Task: estimate the r²SCAN result for orthorhombic CoGa$_3$ (space group Pnma) (remark: elastically unstable).
Answer: 11 component of the elastic stiffness tensor in Voigt notation 146 GPa, 12 component of the elastic stiffness tensor in Voigt notation 110 GPa, 13 component of the elastic stiffness tensor in Voigt notation 107 GPa, 22 component of the elastic stiffness tensor in Voigt notation 213 GPa, 23 component of the elastic stiffness tensor in Voigt notation 71.2 GPa and 33 component of the elastic stiffness tensor in Voigt notation 185 GPa

Q: What does r²SCAN give for Nb5WMn4 (space group P4/mmm)?
A: The 11 component of the elastic stiffness tensor in Voigt notation is 411 GPa, the 12 component of the elastic stiffness tensor in Voigt notation is 148 GPa, the 13 component of the elastic stiffness tensor in Voigt notation is 135 GPa, the 33 component of the elastic stiffness tensor in Voigt notation is 424 GPa, the 44 component of the elastic stiffness tensor in Voigt notation is 65.2 GPa and the 66 component of the elastic stiffness tensor in Voigt notation is 66.9 GPa.

Q: What does r²SCAN give for α-PbO2-type germania?
A: The 11 component of the elastic stiffness tensor in Voigt notation is 405 GPa, the 12 component of the elastic stiffness tensor in Voigt notation is 173 GPa, the 13 component of the elastic stiffness tensor in Voigt notation is 176 GPa, the 22 component of the elastic stiffness tensor in Voigt notation is 441 GPa, the 23 component of the elastic stiffness tensor in Voigt notation is 166 GPa and the 33 component of the elastic stiffness tensor in Voigt notation is 494 GPa.

Q: What does r2SCAN+U give for Ca2FeGaO5 (space group Pnma)?
A: The 11 component of the elastic stiffness tensor in Voigt notation is 226 GPa, the 12 component of the elastic stiffness tensor in Voigt notation is 89.8 GPa, the 13 component of the elastic stiffness tensor in Voigt notation is 96.7 GPa, the 22 component of the elastic stiffness tensor in Voigt notation is 210 GPa, the 23 component of the elastic stiffness tensor in Voigt notation is 109 GPa and the 33 component of the elastic stiffness tensor in Voigt notation is 238 GPa.

Task: estimate the r²SCAN result for monoclinic TiMoS$_3$ (space group P2$_1$/m).
Answer: 11 component of the elastic stiffness tensor in Voigt notation 151 GPa, 12 component of the elastic stiffness tensor in Voigt notation 39.7 GPa, 13 component of the elastic stiffness tensor in Voigt notation 61.8 GPa, 22 component of the elastic stiffness tensor in Voigt notation 207 GPa, 23 component of the elastic stiffness tensor in Voigt notation 55.9 GPa and 33 component of the elastic stiffness tensor in Voigt notation 199 GPa

Q: What does r²SCAN give for orthorhombic Y$_2$PtAg (space group Amm2)?
A: The 11 component of the elastic stiffness tensor in Voigt notation is 124 GPa, the 12 component of the elastic stiffness tensor in Voigt notation is 71.3 GPa, the 13 component of the elastic stiffness tensor in Voigt notation is 83.6 GPa, the 22 component of the elastic stiffness tensor in Voigt notation is 108 GPa, the 23 component of the elastic stiffness tensor in Voigt notation is 67.0 GPa and the 33 component of the elastic stiffness tensor in Voigt notation is 133 GPa.

Task: estimate the r2SCAN+rVV10 result for monoclinic InAl$_2$Sb$_3$ (space group Cc).
Answer: 11 component of the elastic stiffness tensor in Voigt notation 97.0 GPa, 12 component of the elastic stiffness tensor in Voigt notation 34.8 GPa, 13 component of the elastic stiffness tensor in Voigt notation 28.8 GPa, 22 component of the elastic stiffness tensor in Voigt notation 97.4 GPa, 23 component of the elastic stiffness tensor in Voigt notation 28.9 GPa and 33 component of the elastic stiffness tensor in Voigt notation 103 GPa

Q: What does r²SCAN give for orthorhombic Y$_2$AsO (space group Pmmn)?
A: The 11 component of the elastic stiffness tensor in Voigt notation is 188 GPa, the 12 component of the elastic stiffness tensor in Voigt notation is 66.0 GPa, the 13 component of the elastic stiffness tensor in Voigt notation is 37.3 GPa, the 22 component of the elastic stiffness tensor in Voigt notation is 174 GPa, the 23 component of the elastic stiffness tensor in Voigt notation is 67.3 GPa and the 33 component of the elastic stiffness tensor in Voigt notation is 134 GPa.

Task: estimate the r²SCAN result for orthorhombic YNiGe (space group Pnma).
Answer: 44 component of the elastic stiffness tensor in Voigt notation 80.8 GPa, 55 component of the elastic stiffness tensor in Voigt notation 67.3 GPa and 66 component of the elastic stiffness tensor in Voigt notation 60.4 GPa

Task: estimate the r2SCAN+rVV10 result for monoclinic hydrazine bisborane (space group Pc).
Answer: 46 component of the elastic stiffness tensor in Voigt notation -4.0 GPa

Q: What does r²SCAN give for Fe2Rh3Ir3 (space group Pmmm)?
A: The 44 component of the elastic stiffness tensor in Voigt notation is 187 GPa, the 55 component of the elastic stiffness tensor in Voigt notation is 194 GPa and the 66 component of the elastic stiffness tensor in Voigt notation is 189 GPa.

Q: What does r²SCAN give for LaSnF7 (space group P21)?
A: The 11 component of the elastic stiffness tensor in Voigt notation is 58.3 GPa, the 12 component of the elastic stiffness tensor in Voigt notation is 31.6 GPa, the 13 component of the elastic stiffness tensor in Voigt notation is 24.5 GPa, the 22 component of the elastic stiffness tensor in Voigt notation is 39.3 GPa, the 23 component of the elastic stiffness tensor in Voigt notation is 14.1 GPa and the 33 component of the elastic stiffness tensor in Voigt notation is 117 GPa.